First-principles data

Formula & Space group & Theory & Density ρ [g/cm3] & E_hull (compound itself excluded from the hull) [meV atom⁻¹] & Cohesion energy [eV atom⁻¹] \\
\hline
Fe2GeHf & Fm-3m, no. 225 & r2SCAN+rVV10 & 11.64 & 257 & 5.33 \\